Simulation summary

hexagonal GaNiZn2 (P63/mmc) by r2SCAN meta-GGA → ΔEf -0.23 eV/atom
AgCrTe2 (Cm) by rMS-RPBEl (remark: not the ground state; doubtful: it includes the strain energy of another functional's geometry) → ΔEf -0.21 eV/atom
orthorhombic Ga3Zn (Cmmm) by AM05 (remark: doubtful: it includes the strain energy of another functional's geometry) → ΔEf 0.02 eV/atom
trigonal ordered Sn1.5Si0.5Pb (P3m1) by r2SCAN meta-GGA → ΔEf 0.19 eV/atom
HgMgS2 (R3m) by r2SCAN meta-GGA → ΔEf -0.91 eV/atom
monoclinic PbSe5Sn4 (C2/m) by rSCAN (remark: doubtful: it includes the strain energy of another functional's geometry) → ΔEf -0.47 eV/atom
tetragonal Ca2Sb2Sr2Te (I4/mmm) by DFT (PBEsol) → ΔEf -0.95 eV/atom
tetragonal HgPbS2 (P-4m2) by vdW-DF-cx → ΔEf -0.23 eV/atom